1. monoclinic I5In4Tl (C2/m), Cd_In (site 2 of 2), 1 in every 12 substituted: DFT-PBEsol net spin moment of the cell 1 μB, largest spin moment on one atom 0.381 μB
2. rhombohedral BeBr3Cs (R3m), Cu_i[0], simulation box of 35 atoms: DFT-PBEsol net spin moment of the cell 1 μB, largest spin moment on one atom 0.147 μB
3. trigonal Al6AsIn2Sb7 (P3m1), V_Sb[0] (site 5 of 7), simulation box of 48 atoms: DFT-PBEsol (remark: doubtful) net spin moment of the cell 0.249 μB, largest spin moment on one atom 0.027 μB
4. KSnF3 (R-3), O substituting for F, 16.7% O: N12 net spin moment of the cell 1 μB, largest spin moment on one atom 0.323 μB
5. triclinic AsBa2GaSn (P-1), Sn_As[0], simulation box of 30 atoms: DFT-r2SCAN (remark: doubtful: the moment doesn't fit the electron count, so bands are partly filled on this k-mesh) net spin moment of the cell 0.833 μB, largest spin moment on one atom 0.183 μB
6. Ni2GeO4 (Fd-3m), Br substituting for O, 1 in 16: DFT-PBEsol net spin moment of the cell 15.04 μB, largest spin moment on one atom 1.545 μB
7. GaAl5P5As (P3m1), neutral P vacancy (site 5 of 5), 48-atom cell: DFT-PBEsol (remark: doubtful: the moment doesn't fit the electron count, so bands are partly filled on this k-mesh) net spin moment of the cell 0.778 μB, largest spin moment on one atom 0.063 μB
8. wurtzite cadmium telluride, P_Cd, 1 in every 18 substituted: r2SCAN+rVV10 net spin moment of the cell 1 μB, largest spin moment on one atom 0.423 μB
9. stannite Cu2HgSnSe4 (I-42m), Re substituting for Sn, 1 in 4: N12 (remark: doubtful: the moment doesn't fit the electron count, so bands are partly filled on this k-mesh) net spin moment of the cell 1.235 μB, largest spin moment on one atom 0.660 μB
10. tetragonal AlBiO3 (P4mm), Hg_Al, 1 in every 8 substituted: optB86b-vdW (remark: doubtful) net spin moment of the cell 0.017 μB, largest spin moment on one atom 0.001 μB
11. SrGaAlS4 (P4/nbm), Hg substituting for Al, 1 in 4: TM net spin moment of the cell 0.999 μB, largest spin moment on one atom 0.114 μB
12. wurtzite-stannite copper zinc silicon sulfide, Pb_Cu, 1 in every 8 substituted: DFT-r2SCAN net spin moment of the cell 1 μB, largest spin moment on one atom 0.180 μB